Calculated properties

Au6 Sr2 Zn3 (space group R-3c), r2SCAN-relaxed structure by HSE06 + Boltzmann transport with a constant relaxation time (remark: the same calculation in r2SCAN missed its lab check on Hall coefficients for a constant mean free path; the mean Hall coefficient's sign depends on the scattering that is assumed) → ordinary Hall effect (OHE) coefficient in a weak a-axis magnetic field at 295 K (negative for electrons) -1.13 ×10⁻¹⁰ m³/C, ordinary Hall resistivity per unit field ρH/B at 295 K for weak B along c (negative for electron-like conduction) 2.33 ×10⁻¹⁰ m³/C, orientation-averaged normal Hall coefficient at 295 K (low field, negative for n-type conduction) 0.025 ×10⁻¹⁰ m³/C
LiBaGe2 (space group Pnma), r2SCAN structure, axes b < a < c by HSE06 + Boltzmann transport with a constant relaxation time (remark: the same calculation in r2SCAN missed its lab check on Hall coefficients for a constant mean free path; the mean Hall coefficient's sign depends on the scattering that is assumed; so anisotropic that a polycrystal's value can lie far from the mean) → ordinary Hall effect (OHE) coefficient in a weak a-axis magnetic field at 295 K (negative for electrons) 4.09 ×10⁻¹⁰ m³/C, initial slope dρ_H/dB of the ordinary Hall resistivity for B ∥ b at 295 K (negative if electron-like) 1.48 ×10⁻¹⁰ m³/C, ordinary Hall resistivity per unit field ρH/B at 295 K for weak B along c (negative for electron-like conduction) 3.10 ×10⁻¹⁰ m³/C, orientation-averaged normal Hall coefficient at 295 K (low field, negative for n-type conduction) 2.89 ×10⁻¹⁰ m³/C
Al2 Co1 Y1 (space group Cmcm), at the r2SCAN equilibrium geometry, lattice constants ordered a < c < b by r2SCAN+SOC + Boltzmann transport with a constant mean free path (remark: the same calculation in r2SCAN missed its lab check) → ordinary Hall effect (OHE) coefficient in a weak a-axis magnetic field at 295 K (negative for electrons) -2.71 ×10⁻¹⁰ m³/C, initial slope dρ_H/dB of the ordinary Hall resistivity for B ∥ b at 295 K (negative if electron-like) 1.31 ×10⁻¹⁰ m³/C, ordinary Hall resistivity per unit field ρH/B at 295 K for weak B along c (negative for electron-like conduction) -1.91 ×10⁻¹⁰ m³/C, orientation-averaged normal Hall coefficient at 295 K (low field, negative for n-type conduction) -1.10 ×10⁻¹⁰ m³/C
delafossite CoPdO2 (space group R-3m) by r2SCAN + Boltzmann transport with electron-phonon scattering (remark: this method missed its lab check on Hall coefficients for a constant mean free path; so anisotropic that a polycrystal's value can lie far from the mean; numerically unsure, as it hardly conducts in one direction; may not be converged; the functionals disagree on the Hall coefficient's sign) → ordinary Hall effect (OHE) coefficient in a weak a-axis magnetic field at 295 K (negative for electrons) -3.66 ×10⁻¹⁰ m³/C, ordinary Hall resistivity per unit field ρH/B at 295 K for weak B along c (negative for electron-like conduction) -0.770 ×10⁻¹⁰ m³/C, orientation-averaged normal Hall coefficient at 295 K (low field, negative for n-type conduction) -2.70 ×10⁻¹⁰ m³/C
Sn2 Y1 Zn1 (space group P4/nmm), r2SCAN-relaxed structure by HSE06 + Boltzmann transport with a constant relaxation time (remark: the same calculation in r2SCAN missed its lab check on Hall coefficients for a constant mean free path) → ordinary Hall effect (OHE) coefficient in a weak a-axis magnetic field at 295 K (negative for electrons) 0.539 ×10⁻¹⁰ m³/C, ordinary Hall resistivity per unit field ρH/B at 295 K for weak B along c (negative for electron-like conduction) 1.02 ×10⁻¹⁰ m³/C, orientation-averaged normal Hall coefficient at 295 K (low field, negative for n-type conduction) 0.698 ×10⁻¹⁰ m³/C
Co2 Ga7 Mg3 (space group C2/c), at the r2SCAN equilibrium geometry, lattice constants ordered a < c < b by r2SCAN + Boltzmann transport with a constant relaxation time (remark: this method missed its lab check on Hall coefficients for a constant mean free path; so anisotropic that a polycrystal's value can lie far from the mean) → orientation-averaged normal Hall coefficient at 295 K (low field, negative for n-type conduction) 2.41 ×10⁻¹⁰ m³/C
Al2 Si2 Sr3 (space group Immm), r2SCAN-relaxed structure, a < b < c by r2SCAN + Boltzmann transport with a constant relaxation time (remark: this method missed its lab check on Hall coefficients for a constant mean free path; a component's sign depends on the scattering that is assumed; so anisotropic that a polycrystal's value can lie far from the mean) → ordinary Hall effect (OHE) coefficient in a weak a-axis magnetic field at 295 K (negative for electrons) 8.93 ×10⁻¹⁰ m³/C, initial slope dρ_H/dB of the ordinary Hall resistivity for B ∥ b at 295 K (negative if electron-like) 0.213 ×10⁻¹⁰ m³/C, ordinary Hall resistivity per unit field ρH/B at 295 K for weak B along c (negative for electron-like conduction) 5.49 ×10⁻¹⁰ m³/C, orientation-averaged normal Hall coefficient at 295 K (low field, negative for n-type conduction) 4.88 ×10⁻¹⁰ m³/C
LiAuSn (space group P63/mmc), r2SCAN structure by HSE06 + Boltzmann transport with a constant relaxation time (remark: the same calculation in r2SCAN missed its lab check on Hall coefficients for a constant mean free path) → ordinary Hall effect (OHE) coefficient in a weak a-axis magnetic field at 295 K (negative for electrons) 1.65 ×10⁻¹⁰ m³/C, ordinary Hall resistivity per unit field ρH/B at 295 K for weak B along c (negative for electron-like conduction) 5.97 ×10⁻¹⁰ m³/C, orientation-averaged normal Hall coefficient at 295 K (low field, negative for n-type conduction) 3.09 ×10⁻¹⁰ m³/C
Hg3 Sr1 (space group P63/mmc), r2SCAN-relaxed structure by HSE06 + Boltzmann transport with a constant mean free path (remark: the same calculation in r2SCAN missed its lab check; a component's sign depends on the scattering that is assumed) → ordinary Hall effect (OHE) coefficient in a weak a-axis magnetic field at 295 K (negative for electrons) -3.19 ×10⁻¹⁰ m³/C, ordinary Hall resistivity per unit field ρH/B at 295 K for weak B along c (negative for electron-like conduction) 1.98 ×10⁻¹⁰ m³/C, orientation-averaged normal Hall coefficient at 295 K (low field, negative for n-type conduction) -1.47 ×10⁻¹⁰ m³/C
PtTe2 (space group P-3m1), r2SCAN structure by HSE06 + Boltzmann transport with a constant mean free path (remark: the same calculation in r2SCAN missed its lab check; without dispersion, so weakly bound layers or chains may lie too far apart) → ordinary Hall effect (OHE) coefficient in a weak a-axis magnetic field at 295 K (negative for electrons) -14.7 ×10⁻¹⁰ m³/C, ordinary Hall resistivity per unit field ρH/B at 295 K for weak B along c (negative for electron-like conduction) -9.97 ×10⁻¹⁰ m³/C, orientation-averaged normal Hall coefficient at 295 K (low field, negative for n-type conduction) -13.2 ×10⁻¹⁰ m³/C
Ga2 Li1 Pt1 (space group Fm-3m), r2SCAN-relaxed structure by r2SCAN + Boltzmann transport with a constant relaxation time (remark: this method missed its lab check on Hall coefficients for a constant mean free path) → ordinary Hall coefficient for ωcτ ≪ 1 at 295 K (RH < 0 for electrons) 1.40 ×10⁻¹⁰ m³/C
L12 LaSn3 (space group Pm-3m), r2SCAN structure by r2SCAN+SOC + Boltzmann transport with a constant relaxation time (remark: the same calculation in r2SCAN missed its lab check on Hall coefficients for a constant mean free path) → ordinary Hall coefficient for ωcτ ≪ 1 at 295 K (RH < 0 for electrons) 0.400 ×10⁻¹⁰ m³/C